A Ga atom (bonded to 4 O; 2.67 Å from the defect) at an O vacancy (charge +2; the missing O was bonded to 2 Ga and 1 Zn; nearest metals Ga at 2.1 Å, Ga at 2.7 Å, Zn at 2.7 Å, Ga at 3.4 Å and Zn at 3.9 Å) in melt-quenched amorphous InGaZnO4 (quench rate 270 K/ps) was studied in r2SCAN (remark: not checked against measurements; a learned potential made the glass; without the cell's charged background, about 0.2 eV higher per unit of positive charge; with the core hole its sign may differ), where its initial-state Ga 1s core-level shift (CLS) from the mean Ga binding energy in the defect-free film equals 0.38 eV and its initial-state Ga 1s core-level shift (CLS) from the same atom's binding energy in the pristine structure equals 0.61 eV. A Cl atom (bonded to Si, and to Ru of the surface) of intact adsorbed SiMe3Cl on Ru(0001) with one hcp-bound O atom per four top-layer Ru atoms (2×2 periodicity) (coverage 0.99 per nm²) was studied in RPBE ΔSCF on r2SCAN+rVV10 geometries (remark: not checked against measurements; at best metastable, as a reacted form is lower), where its core-level Cl 2p3/2 binding-energy shift (relative to Cl bonded to Si in gaseous SiMe3Cl, after adding the adsorbate-free surface's work function) equals -0.65 eV. The reaction Si3H8(g) → SiH(SiH3)2* + H* (dissociative adsorption) at the two atoms of the upper terrace's last dimer (bare Si and bare Si) on Si(001)-(2×1):H surface with SB steps of the rebonded type, bare only at the reaction site (4.73 nm² cell) was studied in HSE06-D3(BJ)//r2SCAN+rVV10 with a ωB97M-V cluster correction (remark: not checked against measurements), where its E_ads before reaction (negative = bound) equals -0.60 eV and its energy of the product relative to the separated reactants equals -2.68 eV. A C atom (in C2H6N; bonded to 3 H and N; one of 2 alike) of the adsorbed product of the step SiMe3(NMe2) → SiMe3* + NMe2* on bare TiN(100) (coverage 0.86 per nm²) was studied in r2SCAN on r2SCAN+rVV10 geometries (remark: the product may have lower forms), where its ground-state QTAIM charge of C equals 0.39 e. B11 CuTi was studied in r2SCAN (remark: not checked against measurements), where its electron-phonon interaction constant lambda equals 0.312, its λtr (∥ a) equals 0.324, its c-axis transport electron–phonon coupling constant equals 0.319 and its logarithmically averaged phonon energy ħω_log equals 19.7 meV. Within HSE06-D3(BJ)//r2SCAN+rVV10, the etch reaction AlF3(s) + 2 CH3SH(g) → AlF(SCH3)2(g) + 2 HF(g) of AlF3 bulk in R-3c (remark: only r2SCAN+rVV10 has a lab check's verdict) is found to have a ΔE_rxn per atom removed (overall reaction) of 4.43 eV. Within r2SCAN+rVV10, SbBr3 adsorbed on silanol-terminated α-cristobalite SiO2(101), 4.9 single (non-geminal) silanols per nm² (coverage 0.61 per nm², intact) (remark: this method missed its lab check) is found to have an energy of adsorption, negative when adsorption is favorable of -0.70 eV. Within LAK on r2SCAN geometries, an O atom (bonded to 3 In; 2.45 Å from the defect) at an O vacancy (charge 0; the missing O was bonded to 3 In and 1 Ga; nearest metals Ga at 1.7 Å, In at 2.0 Å, In at 2.5 Å, In at 2.7 Å and In at 3.2 Å) in amorphous In-Ga oxide (In:Ga = 1:1) (remark: such values missed their lab check; a learned potential made the glass; it may ionize in a larger cell) is found to have a C_Q(¹⁷O) of 4.38 MHz. Al(CH3CH(CH2)CH3)I(ads) on Al3Ta(110) (Al-terminated) was studied in r2SCAN+rVV10//rev-vdW-DF2 (remark: the same calculation in rev-vdW-DF2 missed its lab check), where its formation energy relative to Al(s), CH4(g), HI(g) and H2(g) equals 0.52 eV. the gas-phase reaction ZnH2 + H2O → ZnH(OH) + H2 was studied in ωB97M-V//PBE0-D3(BJ) (remark: not checked against measurements), where its reaction enthalpy at 298 K equals -34.2 kJ/mol, its Gibbs free energy of reaction at 298 K and 1 bar equals -32 kJ/mol, its Gibbs free energy of reaction at 500 K and 1 bar equals -31 kJ/mol and its Gibbs free energy of reaction at 700 K and 1 bar equals -31 kJ/mol. An O atom (bonded to 3 In and 1 Zn; 3.68 Å from the defect) (the higher in coupling of 2 such) at interstitial H (charge -1; as a hydroxyl; nearest metals Zn at 2.3 Å, In at 2.4 Å, In at 2.7 Å, In at 2.8 Å and In at 3.0 Å) in amorphous oxide with a metal composition of In:Ga:Zn = 3:1:2 was studied in r2SCAN (remark: such values missed their lab check; a learned potential made the glass; metals trap two of the electrons, and in HSE06 such forms are almost never as stable as charge +1; includes a lasting rearrangement of the glass), where its C_Q(¹⁷O) equals 3.95 MHz and its electric field gradient asymmetry parameter equals 0.03. As on B's site in BN in F-43m (charge +2) was studied in PBEsol (partly with r2SCAN force constants) + T-matrix (remark: not checked against measurements; the defect's scattering is probably a little low; a weak resonance can come from the cell's size; from a small supercell, whose images affect the defect strongly), where its resonance frequency for phonon scattering equals 7.7 THz.